| crystal | case | functional | remark | result |
|---|---|---|---|---|
| a shorted capacitor of polar (Pca21) HfO2 (001) between Ti-ended TiN(111) electrodes | 8 cation planes thick, rock-salt TiN strained to fit the film, abrupt single-domain model, polarization counted from cubic fluorite, with 1/2 O added and 1/2 H added for each outermost cation at its top interface, polarized toward the top interface, at the interface that the polarization points away from | r2SCAN+rVV10 | not checked against measurements | distance from the film's outermost cations to the electrode's first plane 2.77 Å; buckling of the electrode's first plane 0.16 Å; Bader charge of the nearer half of the electrode 6.30 e/nm²; mean Bader charge of the film's outermost O -1.40 e; greatest height of the film's O beyond its outermost cations 1.67 Å |
| a shorted capacitor of wurtzite Al0.67Sc0.33N (0001) on Mo(110) and under W(110) | 8 cation planes thick, ordered alloy with zigzag chains of the rarer cation, bcc Mo and bcc W strained to fit the film, abrupt single-domain model, polarized toward the top interface, at the interface that the polarization points toward | r2SCAN+rVV10 | not checked against measurements | distance from the film's outermost cations to the electrode's first plane 2.62 Å; buckling of the electrode's first plane 0.31 Å; Bader charge of the nearer half of the electrode -3.81 e/nm²; mean Bader charge of the film's outermost N -2.21 e; greatest height of the film's N beyond its outermost cations -0.35 Å |
| ferroelectric o-phase (Pca21) ZrO2 (111) layer between two grounded Ru (0001) contacts | 6 cation planes thick, hcp Ru strained to fit the film, abrupt single-domain model, polarization counted from cubic fluorite, with 1/2 H added for each outermost cation at its top interface, polarized toward the top interface, at the interface that the polarization points away from | r2SCAN+rVV10 | not checked against measurements | distance from the film's outermost cations to the electrode's first plane 2.89 Å; buckling of the electrode's first plane 0.15 Å; Bader charge of the nearer half of the electrode 1.37 e/nm²; mean Bader charge of the film's outermost O -1.25 e; greatest height of the film's O beyond its outermost cations 0.98 Å |
| ferroelectric o-phase (Pca21) ZrO2 (001) layer between two grounded W (110) contacts | 8 cation planes thick, bcc W strained to fit the film, abrupt single-domain model, polarization counted from cubic fluorite, with 1 O added for each outermost cation at its top interface, polarized away from the top interface, at the interface that the polarization points away from | r2SCAN+rVV10 | not checked against measurements | distance from the film's outermost cations to the electrode's first plane 3.08 Å; buckling of the electrode's first plane 0.29 Å; Bader charge of the nearer half of the electrode 9.78 e/nm²; mean Bader charge of the film's outermost O -1.19 e; greatest height of the film's O beyond its outermost cations 1.86 Å |